Relaxed structures from a DFT study of Ag substituting for Ti at the (113) twin boundary in C54 TiSi2

They can include metastable forms and reference structures, such as a clean host or a free molecule. Learned potentials proposed many of the starting structures, and made any amorphous part.

A periodic cell (AgSi96Ti47), relaxed in r2SCAN with the first 20 atoms held:
144
Lattice="9.5151 0 0 3.6002 7.5218 0 0 0 28.5201" pbc="T T T"
Si 4.846 6.03 0.62
Si 9.604 6.03 0.62
Si 2.332 2.714 0.798
Si 7.089 2.714 0.798
Si 7.17 7.119 0.988
Si 11.927 7.119 0.988
Ti 4.736 3.611 1.325
Ti 9.494 3.611 1.325
Ti 1.089 0.76 1.959
Ti 5.847 0.76 1.959
Si 5.851 3.106 26.731
Si 10.609 3.106 26.731
Si 4.641 5.986 26.879
Si 9.398 5.986 26.879
Ti 3.598 1.864 27.319
Ti 8.355 1.864 27.319
Si 1.187 0.91 28.019
Si 5.945 0.91 28.019
Ti 2.397 4.916 28.019
Ti 7.155 4.916 28.019
Si 2.35 4.864 2.133
Si 7.109 4.866 2.131
Si 3.525 1.887 2.757
Si 8.282 1.886 2.758
Si 4.794 5.918 3.013
Si 9.555 5.917 3.012
Si 5.934 3.064 3.503
Si 10.69 3.063 3.507
Ti 7.144 7.046 3.665
Ti 11.902 7.044 3.669
Ti 3.54 4.148 4.302
Ti 8.297 4.148 4.298
Si 1.132 0.704 4.493
Si 5.891 0.708 4.49
Si 5.94 5.306 5.118
Si 10.692 5.301 5.119
Si 3.582 1.797 5.263
Si 8.342 1.8 5.263
Si 3.61 6.406 5.836
Si 8.372 6.411 5.827
Ti 5.943 2.94 6.039
Ti 10.705 2.933 6.049
Ti 2.363 0.032 6.626
Ti 7.124 0.03 6.614
Si 3.545 4.092 6.846
Si 8.306 4.104 6.835
Si 4.718 1.179 7.407
Si 9.478 1.168 7.412
Si 5.986 5.194 7.605
Si 10.761 5.188 7.615
Si 7.184 2.283 8.145
Si 2.421 2.284 8.177
Ti 3.584 6.336 8.384
Ti 8.347 6.349 8.371
Ti 4.775 3.424 8.979
Ti 9.529 3.416 8.973
Si 5.945 7.491 9.17
Si 10.703 7.513 9.161
Si 2.362 4.573 9.832
Si 7.158 4.579 9.762
Si 4.819 1.037 9.926
Si 9.575 1.035 9.932
Si 9.648 5.639 10.39
Si 4.818 5.691 10.498
Ti 2.41 2.204 10.722
Ti 7.136 2.222 10.673
Ti 7.145 6.793 11.327
Ti 11.951 6.772 11.308
Si 9.551 3.268 11.467
Si 4.761 3.403 11.548
Si 5.982 0.432 12.09
Si 1.199 0.454 12.143
Si 7.078 4.367 12.315
Si 2.65 4.32 12.479
Si 3.793 1.458 12.637
Si 8.406 1.479 12.635
Ag 9.468 5.453 12.923
Ti 4.806 5.619 13.033
Ti 6.005 2.537 13.749
Ti 10.689 2.631 13.76
Si 7.223 6.592 13.799
Si 12.038 6.615 13.793
Si 3.483 1.501 14.893
Si 8.278 1.512 14.893
Si 6.034 4.796 15.055
Si 10.726 4.891 15.072
Si 1.174 0.383 15.215
Si 5.944 0.477 15.413
Ti 3.594 3.951 15.526
Ti 8.379 3.918 15.649
Ti 12.001 6.793 16.24
Ti 7.203 6.796 16.259
Si 6.006 2.695 16.432
Si 10.744 2.672 16.389
Si 4.812 5.635 17.024
Si 9.557 5.684 17.016
Si 3.555 1.627 17.285
Si 8.302 1.622 17.29
Si 2.395 4.483 17.747
Si 7.164 4.497 17.796
Ti 1.199 0.486 17.927
Ti 5.954 0.506 17.988
Ti 4.799 3.388 18.582
Ti 9.565 3.389 18.566
Si 7.216 6.836 18.781
Si 11.972 6.827 18.768
Si 2.405 2.224 19.39
Si 7.173 2.237 19.403
Si 4.766 5.735 19.534
Si 9.521 5.73 19.544
Si 4.737 1.126 20.131
Si 9.505 1.111 20.107
Ti 2.405 4.588 20.307
Ti 7.163 4.591 20.328
Ti 5.989 7.489 20.91
Ti 10.746 7.49 20.901
Si 4.804 3.432 21.124
Si 9.561 3.426 21.114
Si 3.635 6.335 21.69
Si 8.395 6.34 21.697
Si 2.364 2.326 21.889
Si 7.12 2.324 21.894
Si 10.702 5.219 22.44
Si 5.943 5.225 22.45
Ti 4.77 1.168 22.663
Ti 9.529 1.166 22.654
Ti 3.587 4.081 23.266
Ti 8.346 4.079 23.264
Si 2.42 0.009 23.448
Si 7.179 0.004 23.443
Si 5.991 2.912 24.074
Si 10.747 2.911 24.071
Si 3.565 6.447 24.208
Si 8.323 6.444 24.21
Si 3.544 1.807 24.788
Si 8.301 1.806 24.784
Ti 5.996 5.258 24.979
Ti 10.754 5.258 24.976
Ti 1.193 0.703 25.589
Ti 5.951 0.703 25.587
Si 3.611 4.064 25.832
Si 8.369 4.063 25.832
Si 7.152 7.06 26.376
Si 11.908 7.059 26.374

A periodic cell (AgSi96Ti47), relaxed in r2SCAN with the first 20 atoms held:
144
Lattice="9.5151 0 0 3.6002 7.5218 0 0 0 28.5201" pbc="T T T"
Si 4.846 6.03 0.62
Si 9.604 6.03 0.62
Si 2.332 2.714 0.798
Si 7.089 2.714 0.798
Si 7.17 7.119 0.988
Si 11.927 7.119 0.988
Ti 4.736 3.611 1.325
Ti 9.494 3.611 1.325
Ti 1.089 0.76 1.959
Ti 5.847 0.76 1.959
Si 5.851 3.106 26.731
Si 10.609 3.106 26.731
Si 4.641 5.986 26.879
Si 9.398 5.986 26.879
Ti 3.598 1.864 27.319
Ti 8.355 1.864 27.319
Si 1.187 0.91 28.019
Si 5.945 0.91 28.019
Ti 2.397 4.916 28.019
Ti 7.155 4.916 28.019
Si 2.34 4.867 2.133
Si 7.096 4.868 2.133
Si 3.518 1.897 2.764
Si 8.276 1.896 2.762
Si 4.78 5.922 3.014
Si 9.537 5.924 3.014
Si 5.917 3.074 3.51
Si 10.675 3.074 3.511
Ti 7.124 7.055 3.668
Ti 11.882 7.055 3.669
Ti 3.517 4.164 4.309
Ti 8.274 4.163 4.306
Si 1.106 0.72 4.495
Si 5.863 0.721 4.494
Si 5.909 5.322 5.126
Si 10.667 5.323 5.124
Si 3.549 1.815 5.271
Si 8.308 1.815 5.271
Si 3.573 6.432 5.846
Si 8.33 6.433 5.842
Ti 5.906 2.957 6.049
Ti 10.665 2.957 6.051
Ti 2.322 0.056 6.634
Ti 7.078 0.059 6.632
Si 8.258 4.12 6.849
Si 3.505 4.119 6.852
Si 4.675 1.209 7.425
Si 9.43 1.206 7.425
Si 5.942 5.215 7.619
Si 10.694 5.221 7.611
Si 2.365 2.318 8.18
Si 7.12 2.325 8.18
Ti 3.534 6.374 8.393
Ti 8.287 6.378 8.383
Ti 4.712 3.465 9.007
Ti 9.472 3.464 8.994
Si 2.279 0.006 9.178
Si 7.037 0.013 9.171
Si 2.305 4.619 9.784
Si 7.056 4.629 9.802
Si 4.741 1.097 9.936
Si 9.497 1.097 9.937
Si 4.757 5.726 10.541
Si 9.506 5.735 10.513
Ti 2.307 2.262 10.714
Ti 7.069 2.277 10.716
Ti 7.114 6.839 11.306
Ti 11.862 6.849 11.309
Si 4.675 3.464 11.593
Si 9.447 3.474 11.571
Si 1.147 0.451 12.112
Si 5.909 0.488 12.103
Si 2.346 4.472 12.308
Si 7.194 4.431 12.406
Si 3.659 1.535 12.639
Si 8.439 1.551 12.62
Ti 4.637 5.635 13.108
Ti 9.423 5.676 13.061
Ti 10.715 2.607 13.732
Si 7.018 6.689 13.73
Si 11.75 6.71 13.749
Ti 5.938 2.618 13.752
Si 3.497 1.444 14.906
Si 8.311 1.465 14.883
Si 6.112 4.819 14.996
Si 10.827 4.832 15.012
Si 1.223 0.332 15.225
Si 5.914 0.376 15.229
Ti 8.425 3.866 15.603
Ag 3.702 3.865 15.653
Ti 7.314 6.731 16.208
Ti 12.09 6.741 16.226
Si 6.211 2.574 16.428
Si 10.652 2.581 16.369
Si 9.672 5.593 17
Si 4.976 5.641 17.087
Si 8.362 1.565 17.296
Si 3.643 1.475 17.379
Si 7.213 4.45 17.765
Si 2.398 4.488 17.829
Ti 6.042 0.432 17.934
Ti 1.268 0.466 17.948
Ti 9.647 3.343 18.559
Ti 4.883 3.353 18.57
Si 7.287 6.77 18.77
Si 12.05 6.791 18.777
Si 2.466 2.208 19.404
Si 7.234 2.192 19.405
Si 9.587 5.7 19.532
Si 4.82 5.707 19.561
Si 4.815 1.093 20.106
Si 9.567 1.082 20.123
Ti 2.475 4.562 20.346
Ti 7.217 4.561 20.315
Ti 6.059 7.464 20.91
Ti 10.805 7.465 20.903
Si 4.862 3.406 21.12
Si 9.625 3.403 21.117
Si 3.69 6.325 21.71
Si 8.453 6.311 21.696
Si 2.411 2.297 21.9
Si 7.171 2.297 21.897
Si 5.997 5.205 22.447
Si 10.742 5.208 22.451
Ti 4.809 1.145 22.655
Ti 9.569 1.153 22.666
Ti 3.628 4.067 23.261
Ti 8.388 4.061 23.258
Si 6.054 7.514 23.449
Si 10.812 7.512 23.449
Si 6.024 2.9 24.072
Si 10.784 2.904 24.073
Si 3.592 6.43 24.216
Si 8.349 6.427 24.211
Si 3.573 1.797 24.782
Si 8.329 1.796 24.785
Ti 6.013 5.248 24.983
Ti 10.772 5.249 24.985
Ti 1.216 0.697 25.587
Ti 5.973 0.696 25.587
Si 3.623 4.057 25.832
Si 8.38 4.058 25.831
Si 7.162 7.057 26.374
Si 11.918 7.058 26.379

A periodic cell (AgSi96Ti47), relaxed in r2SCAN with the first 20 atoms held:
144
Lattice="9.5151 0 0 3.6002 7.5218 0 0 0 28.5201" pbc="T T T"
Si 4.846 6.03 0.62
Si 9.604 6.03 0.62
Si 2.332 2.714 0.798
Si 7.089 2.714 0.798
Si 7.17 7.119 0.988
Si 11.927 7.119 0.988
Ti 4.736 3.611 1.325
Ti 9.494 3.611 1.325
Ti 1.089 0.76 1.959
Ti 5.847 0.76 1.959
Si 5.851 3.106 26.731
Si 10.609 3.106 26.731
Si 4.641 5.986 26.879
Si 9.398 5.986 26.879
Ti 3.598 1.864 27.319
Ti 8.355 1.864 27.319
Si 1.187 0.91 28.019
Si 5.945 0.91 28.019
Ti 2.397 4.916 28.019
Ti 7.155 4.916 28.019
Si 2.348 4.867 2.132
Si 7.104 4.867 2.13
Si 3.523 1.892 2.761
Si 8.282 1.893 2.759
Si 4.789 5.922 3.013
Si 9.548 5.923 3.012
Si 5.927 3.071 3.505
Si 10.685 3.07 3.507
Ti 7.136 7.051 3.666
Ti 11.895 7.051 3.667
Ti 3.531 4.157 4.302
Ti 8.288 4.158 4.298
Si 1.124 0.715 4.493
Si 5.88 0.716 4.49
Si 5.926 5.315 5.122
Si 10.684 5.315 5.118
Si 3.569 1.808 5.265
Si 8.327 1.813 5.262
Si 3.595 6.422 5.836
Si 8.354 6.425 5.833
Ti 5.933 2.95 6.043
Ti 10.688 2.951 6.049
Ti 2.348 0.047 6.629
Ti 7.104 0.051 6.619
Si 3.537 4.109 6.847
Si 8.286 4.117 6.841
Si 4.704 1.198 7.413
Si 9.463 1.19 7.408
Si 5.981 5.201 7.613
Si 10.733 5.215 7.605
Si 2.397 2.305 8.175
Si 7.159 2.314 8.162
Ti 3.578 6.362 8.374
Ti 8.323 6.372 8.374
Ti 4.746 3.446 9.004
Ti 9.512 3.453 8.979
Si 5.927 7.516 9.174
Si 10.682 7.52 9.159
Si 2.336 4.615 9.777
Si 7.107 4.615 9.798
Si 4.78 1.075 9.934
Si 9.514 1.093 9.909
Si 4.806 5.681 10.504
Si 9.562 5.724 10.49
Ti 2.374 2.246 10.707
Ti 7.13 2.263 10.698
Ti 7.152 6.793 11.327
Ti 11.906 6.826 11.309
Si 9.434 3.467 11.51
Si 4.697 3.44 11.589
Si 1.169 0.36 11.969
Si 5.984 0.448 12.082
Si 2.488 4.428 12.338
Si 7.303 4.364 12.545
Si 3.791 1.45 12.6
Si 8.361 1.485 12.65
Ti 9.509 5.64 13.05
Ti 4.738 5.626 13.05
Ag 1.222 2.437 13.64
Ti 5.929 2.584 13.773
Si 11.938 6.469 13.773
Si 7.104 6.588 13.765
Si 8.051 1.398 14.92
Si 3.758 1.454 14.906
Si 6.013 4.805 15.073
Si 10.726 4.773 15.087
Si 1.231 0.223 15.324
Si 5.935 0.295 15.266
Ti 3.624 3.902 15.632
Ti 8.37 3.88 15.55
Ti 7.296 6.744 16.236
Ti 12.009 6.742 16.242
Si 6.015 2.64 16.422
Si 1.314 2.663 16.415
Si 4.844 5.63 17.039
Si 9.6 5.6 17.062
Si 3.536 1.601 17.281
Si 8.356 1.588 17.285
Si 7.2 4.443 17.777
Si 2.424 4.459 17.813
Ti 1.224 0.478 17.933
Ti 5.985 0.464 17.96
Ti 4.824 3.357 18.576
Ti 9.593 3.354 18.585
Si 7.242 6.796 18.773
Si 12.002 6.798 18.779
Si 2.436 2.211 19.405
Si 7.195 2.203 19.398
Si 4.791 5.713 19.544
Si 9.55 5.706 19.554
Si 4.763 1.095 20.116
Si 9.527 1.1 20.12
Ti 2.434 4.574 20.342
Ti 7.19 4.567 20.32
Ti 6.015 7.472 20.907
Ti 10.771 7.473 20.909
Si 4.829 3.407 21.121
Si 9.587 3.411 21.129
Si 3.661 6.328 21.699
Si 8.412 6.322 21.701
Si 2.382 2.307 21.898
Si 7.139 2.308 21.894
Si 5.963 5.208 22.446
Si 10.717 5.212 22.453
Ti 4.786 1.153 22.659
Ti 9.546 1.153 22.662
Ti 3.604 4.07 23.265
Ti 8.361 4.069 23.267
Si 6.035 7.517 23.449
Si 10.793 7.518 23.45
Si 6.003 2.904 24.071
Si 10.762 2.904 24.076
Si 3.576 6.436 24.212
Si 8.335 6.435 24.213
Si 3.555 1.799 24.784
Si 8.312 1.8 24.786
Ti 6.004 5.251 24.981
Ti 10.761 5.251 24.983
Ti 1.202 0.698 25.589
Ti 5.961 0.699 25.589
Si 3.617 4.06 25.832
Si 8.374 4.06 25.834
Si 7.155 7.058 26.376
Si 11.914 7.058 26.376

A periodic cell (AgSi96Ti47), relaxed in r2SCAN with the first 20 atoms held:
144
Lattice="9.5151 0 0 3.6002 7.5218 0 0 0 28.5201" pbc="T T T"
Si 4.846 6.03 0.62
Si 9.604 6.03 0.62
Si 2.332 2.714 0.798
Si 7.089 2.714 0.798
Si 7.17 7.119 0.988
Si 11.927 7.119 0.988
Ti 4.736 3.611 1.325
Ti 9.494 3.611 1.325
Ti 1.089 0.76 1.959
Ti 5.847 0.76 1.959
Si 5.851 3.106 26.731
Si 10.609 3.106 26.731
Si 4.641 5.986 26.879
Si 9.398 5.986 26.879
Ti 3.598 1.864 27.319
Ti 8.355 1.864 27.319
Si 1.187 0.91 28.019
Si 5.945 0.91 28.019
Ti 2.397 4.916 28.019
Ti 7.155 4.916 28.019
Si 2.349 4.867 2.13
Si 7.105 4.867 2.131
Si 3.525 1.892 2.76
Si 8.282 1.892 2.76
Si 4.794 5.922 3.014
Si 9.551 5.922 3.013
Si 5.929 3.07 3.507
Si 10.687 3.071 3.505
Ti 7.141 7.051 3.667
Ti 11.899 7.051 3.666
Ti 3.534 4.158 4.3
Ti 8.292 4.158 4.3
Si 1.128 0.717 4.491
Si 5.887 0.716 4.493
Si 5.932 5.314 5.121
Si 10.69 5.317 5.121
Si 3.577 1.81 5.264
Si 8.333 1.808 5.264
Si 3.6 6.425 5.834
Si 8.359 6.423 5.836
Ti 5.938 2.948 6.046
Ti 10.695 2.951 6.042
Ti 2.353 0.048 6.622
Ti 7.112 0.05 6.628
Si 3.541 4.112 6.84
Si 8.295 4.111 6.842
Si 4.709 1.195 7.417
Si 9.465 1.197 7.415
Si 5.985 5.211 7.614
Si 10.745 5.213 7.616
Si 2.406 2.31 8.16
Si 7.165 2.307 8.172
Ti 3.581 6.366 8.376
Ti 8.339 6.364 8.377
Ti 4.764 3.446 8.981
Ti 9.521 3.45 8.979
Si 2.329 0.003 9.163
Si 10.702 7.518 9.183
Si 2.369 4.621 9.79
Si 7.124 4.612 9.795
Si 4.79 1.079 9.933
Si 9.542 1.073 9.93
Si 4.816 5.716 10.494
Si 9.563 5.725 10.502
Ti 2.357 2.268 10.683
Ti 7.117 2.266 10.706
Ti 7.156 6.821 11.301
Ti 11.914 6.811 11.36
Si 4.733 3.452 11.549
Si 9.516 3.466 11.538
Si 1.205 0.468 12.093
Si 5.962 0.457 12.113
Si 2.514 4.399 12.449
Si 7.296 4.403 12.465
Si 3.708 1.513 12.577
Si 8.511 1.55 12.589
Ti 9.569 5.647 13.03
Ti 4.79 5.656 13.013
Ti 5.939 2.614 13.733
Ti 10.684 2.6 13.742
Si 7.216 6.578 13.729
Si 12.021 6.488 13.89
Si 8.243 1.458 14.828
Si 3.514 1.564 14.851
Si 6.025 4.811 15.017
Si 1.29 0.352 15.113
Si 5.794 0.372 15.057
Si 10.708 4.817 15.079
Ti 3.584 4.006 15.54
Ti 8.374 3.867 15.58
Ti 7.223 6.777 16.208
Si 5.977 2.627 16.352
Si 10.685 2.601 16.366
Ag 11.989 6.779 16.495
Si 4.918 5.563 17.077
Si 9.468 5.577 17.083
Si 3.533 1.603 17.267
Si 8.241 1.711 17.262
Si 2.426 4.284 17.809
Si 7.16 4.429 17.771
Ti 5.941 0.473 17.905
Ti 1.228 0.442 17.955
Ti 4.834 3.331 18.568
Ti 9.568 3.351 18.585
Si 7.227 6.798 18.755
Si 12.056 6.763 18.943
Si 2.428 2.175 19.412
Si 7.182 2.181 19.418
Si 4.765 5.692 19.535
Si 9.554 5.709 19.558
Si 4.758 1.084 20.108
Si 9.509 1.116 20.123
Ti 2.417 4.556 20.311
Ti 7.176 4.565 20.322
Ti 6.002 7.459 20.893
Ti 10.748 7.48 20.933
Si 4.821 3.399 21.117
Si 9.576 3.409 21.132
Si 3.645 6.319 21.707
Si 8.401 6.317 21.702
Si 2.372 2.298 21.9
Si 7.131 2.312 21.907
Si 5.954 5.202 22.445
Si 10.707 5.215 22.447
Ti 4.783 1.148 22.655
Ti 9.537 1.154 22.666
Ti 3.598 4.067 23.262
Ti 8.352 4.071 23.268
Si 6.032 7.512 23.445
Si 10.789 7.515 23.463
Si 5.994 2.901 24.079
Si 10.753 2.904 24.075
Si 3.571 6.432 24.218
Si 8.328 6.437 24.212
Si 3.549 1.798 24.782
Si 8.306 1.8 24.789
Ti 10.759 5.249 24.982
Ti 6 5.25 24.978
Ti 1.199 0.698 25.588
Ti 5.953 0.699 25.592
Si 3.615 4.06 25.832
Si 8.372 4.061 25.834
Si 7.152 7.057 26.377
Si 11.909 7.056 26.381

A periodic cell (AgSi96Ti47), relaxed in r2SCAN with the first 20 atoms held:
144
Lattice="9.5151 0 0 3.6002 7.5218 0 0 0 28.5201" pbc="T T T"
Si 4.846 6.03 0.62
Si 9.604 6.03 0.62
Si 2.332 2.714 0.798
Si 7.089 2.714 0.798
Si 7.17 7.119 0.988
Si 11.927 7.119 0.988
Ti 4.736 3.611 1.325
Ti 9.494 3.611 1.325
Ti 1.089 0.76 1.959
Ti 5.847 0.76 1.959
Si 5.851 3.106 26.731
Si 10.609 3.106 26.731
Si 4.641 5.986 26.879
Si 9.398 5.986 26.879
Ti 3.598 1.864 27.319
Ti 8.355 1.864 27.319
Si 1.187 0.91 28.019
Si 5.945 0.91 28.019
Ti 2.397 4.916 28.019
Ti 7.155 4.916 28.019
Si 2.349 4.869 2.13
Si 7.107 4.869 2.13
Si 3.524 1.895 2.76
Si 8.282 1.898 2.76
Si 4.792 5.927 3.014
Si 9.549 5.93 3.011
Si 5.928 3.076 3.508
Si 10.685 3.075 3.504
Ti 7.143 7.056 3.671
Ti 11.899 7.058 3.667
Ti 3.532 4.163 4.302
Ti 8.29 4.169 4.298
Si 1.133 0.725 4.495
Si 5.885 0.727 4.492
Si 5.935 5.322 5.117
Si 10.691 5.325 5.108
Si 3.582 1.81 5.264
Si 8.338 1.822 5.257
Si 3.601 6.436 5.833
Si 8.366 6.441 5.841
Ti 10.7 2.963 6.038
Ti 5.936 2.961 6.053
Ti 2.346 0.062 6.642
Ti 7.117 0.071 6.622
Si 3.549 4.122 6.842
Si 8.291 4.125 6.829
Si 4.702 1.21 7.438
Si 9.458 1.22 7.417
Si 5.977 5.225 7.605
Si 10.728 5.248 7.588
Si 2.419 2.303 8.158
Si 7.175 2.336 8.193
Ti 3.596 6.382 8.364
Ti 8.355 6.371 8.398
Ti 9.516 3.478 8.948
Ti 4.772 3.449 8.989
Si 7.006 0.058 9.142
Si 2.292 0.028 9.199
Si 2.381 4.537 9.63
Si 7.12 4.581 9.761
Si 9.568 1.146 9.913
Si 4.843 1.072 9.974
Si 4.883 5.684 10.476
Si 9.446 5.675 10.532
Ti 2.355 2.278 10.719
Ti 7.117 2.251 10.791
Ag 11.908 6.811 11.178
Ti 7.154 6.865 11.328
Si 9.729 3.438 11.44
Si 4.639 3.466 11.539
Si 1.209 0.521 12.138
Si 6.877 4.565 12.25
Si 5.888 0.461 12.305
Si 3.649 1.531 12.672
Si 2.615 4.209 12.765
Si 8.279 2.902 13.123
Ti 9.359 5.522 13.086
Ti 4.643 5.709 13.065
Si 11.701 6.475 13.68
Ti 5.852 2.667 13.782
Si 7.035 6.661 13.786
Ti 10.705 2.533 13.853
Si 8.407 1.355 14.832
Si 3.47 1.444 14.942
Si 10.753 4.763 15.103
Si 5.98 4.851 15.078
Si 5.948 0.402 15.21
Si 1.192 0.314 15.324
Ti 8.375 3.831 15.638
Ti 3.599 3.869 15.617
Ti 7.31 6.727 16.25
Ti 12.047 6.704 16.197
Si 6.013 2.641 16.414
Si 1.264 2.603 16.46
Si 4.83 5.596 17.054
Si 9.593 5.593 17.053
Si 8.294 1.587 17.227
Si 3.575 1.56 17.322
Si 2.421 4.434 17.793
Si 7.178 4.431 17.796
Ti 5.978 0.442 17.932
Ti 1.22 0.436 17.974
Ti 4.819 3.34 18.587
Ti 9.567 3.333 18.59
Si 7.229 6.778 18.783
Si 11.987 6.788 18.758
Si 2.423 2.185 19.416
Si 7.194 2.175 19.393
Si 9.546 5.686 19.549
Si 4.785 5.69 19.556
Si 4.767 1.073 20.116
Si 9.507 1.077 20.122
Ti 7.181 4.544 20.329
Ti 2.425 4.55 20.331
Ti 6.006 7.454 20.912
Ti 10.765 7.451 20.903
Si 4.821 3.388 21.127
Si 9.58 3.391 21.129
Si 3.65 6.309 21.7
Si 8.409 6.306 21.699
Si 2.378 2.29 21.902
Si 7.133 2.29 21.892
Si 5.954 5.196 22.449
Si 10.713 5.196 22.451
Ti 4.785 1.137 22.662
Ti 9.541 1.139 22.665
Ti 3.598 4.058 23.267
Ti 8.355 4.058 23.267
Si 10.791 7.506 23.449
Si 6.034 7.504 23.452
Si 6.001 2.894 24.072
Si 10.756 2.896 24.075
Si 3.576 6.426 24.213
Si 8.331 6.426 24.213
Si 3.551 1.793 24.785
Si 8.307 1.795 24.785
Ti 6.003 5.243 24.983
Ti 10.761 5.244 24.982
Ti 1.2 0.694 25.589
Ti 5.957 0.694 25.588
Si 3.617 4.056 25.833
Si 8.374 4.056 25.834
Si 7.154 7.054 26.377
Si 11.912 7.055 26.376

A periodic cell (AgSi96Ti47), relaxed in r2SCAN with the first 20 atoms held:
144
Lattice="9.5151 0 0 3.6002 7.5218 0 0 0 28.5201" pbc="T T T"
Si 4.846 6.03 0.62
Si 9.604 6.03 0.62
Si 2.332 2.714 0.798
Si 7.089 2.714 0.798
Si 7.17 7.119 0.988
Si 11.927 7.119 0.988
Ti 4.736 3.611 1.325
Ti 9.494 3.611 1.325
Ti 1.089 0.76 1.959
Ti 5.847 0.76 1.959
Si 5.851 3.106 26.731
Si 10.609 3.106 26.731
Si 4.641 5.986 26.879
Si 9.398 5.986 26.879
Ti 3.598 1.864 27.319
Ti 8.355 1.864 27.319
Si 1.187 0.91 28.019
Si 5.945 0.91 28.019
Ti 2.397 4.916 28.019
Ti 7.155 4.916 28.019
Si 2.354 4.866 2.129
Si 7.111 4.863 2.134
Si 3.528 1.884 2.754
Si 8.283 1.89 2.758
Si 4.802 5.922 3.013
Si 9.558 5.918 3.01
Si 5.943 3.06 3.506
Si 10.7 3.067 3.494
Ti 7.153 7.043 3.672
Ti 11.908 7.047 3.666
Ti 3.549 4.15 4.289
Ti 8.305 4.148 4.3
Si 1.139 0.714 4.492
Si 5.898 0.703 4.493
Si 5.945 5.293 5.116
Si 10.701 5.305 5.107
Si 3.597 1.796 5.257
Si 8.35 1.797 5.259
Si 3.624 6.408 5.823
Si 8.384 6.402 5.839
Ti 10.713 2.941 6.031
Ti 5.951 2.925 6.056
Ti 2.371 0.027 6.63
Ti 7.137 0.03 6.614
Si 3.561 4.108 6.83
Si 8.324 4.085 6.84
Si 4.715 1.159 7.428
Si 9.508 1.174 7.405
Si 6.017 5.169 7.604
Si 10.778 5.179 7.595
Si 2.5 2.242 8.048
Si 7.198 2.28 8.164
Ti 3.613 6.332 8.37
Ti 8.389 6.316 8.394
Ti 4.801 3.393 8.968
Ti 9.524 3.432 8.998
Si 5.984 7.353 9.115
Si 10.73 7.47 9.171
Si 2.329 4.636 9.758
Si 7.15 4.584 9.794
Si 4.967 0.968 9.91
Si 9.438 1.013 9.897
Si 4.781 5.702 10.521
Si 9.641 5.665 10.527
Ag 2.302 2.185 10.576
Ti 7.146 2.226 10.711
Ti 7.179 6.803 11.337
Ti 11.963 6.741 11.356
Si 4.903 3.46 11.542
Si 9.382 3.469 11.611
Si 5.943 0.463 12.165
Si 1.192 0.429 12.311
Si 7.278 4.388 12.502
Si 8.505 1.474 12.615
Si 3.675 1.563 12.595
Si 2.571 4.438 12.755
Ti 4.84 5.595 13.014
Ti 9.577 5.644 13.044
Ti 5.888 2.607 13.759
Ti 10.681 2.613 13.79
Si 7.26 6.529 13.793
Si 12.071 6.622 13.835
Si 3.482 1.507 14.875
Si 8.24 1.528 14.887
Si 5.984 4.82 15.097
Si 10.755 4.846 15.102
Si 1.168 0.428 15.277
Si 5.931 0.399 15.251
Ti 3.589 3.948 15.569
Ti 8.349 3.955 15.57
Ti 7.201 6.799 16.243
Ti 11.95 6.817 16.275
Si 5.963 2.672 16.395
Si 10.726 2.69 16.415
Si 4.782 5.656 17.039
Si 9.535 5.655 17.054
Si 3.523 1.631 17.276
Si 8.277 1.644 17.289
Si 2.385 4.478 17.774
Si 7.143 4.474 17.775
Ti 1.172 0.499 17.945
Ti 5.933 0.498 17.942
Ti 4.79 3.385 18.577
Ti 9.545 3.39 18.586
Si 7.192 6.833 18.768
Si 11.948 6.834 18.785
Si 2.395 2.227 19.396
Si 7.148 2.228 19.4
Si 4.749 5.73 19.543
Si 9.506 5.734 19.548
Si 4.725 1.115 20.116
Si 9.483 1.119 20.12
Ti 2.391 4.588 20.32
Ti 7.147 4.59 20.321
Ti 5.974 7.487 20.904
Ti 10.731 7.491 20.911
Si 4.792 3.426 21.12
Si 9.549 3.428 21.124
Si 3.622 6.337 21.696
Si 8.378 6.338 21.697
Si 2.352 2.323 21.892
Si 7.11 2.325 21.895
Si 5.93 5.222 22.447
Si 10.689 5.223 22.447
Ti 4.762 1.166 22.657
Ti 9.519 1.166 22.659
Ti 3.577 4.08 23.266
Ti 8.335 4.081 23.266
Si 2.413 0.006 23.446
Si 7.171 0.005 23.449
Si 5.981 2.911 24.074
Si 10.74 2.911 24.073
Si 3.559 6.445 24.21
Si 8.317 6.446 24.21
Si 3.537 1.806 24.785
Si 8.294 1.807 24.787
Ti 5.992 5.258 24.978
Ti 10.75 5.258 24.977
Ti 1.188 0.703 25.588
Ti 5.946 0.704 25.589
Si 3.608 4.063 25.833
Si 8.367 4.064 25.833
Si 7.148 7.059 26.374
Si 11.906 7.058 26.377
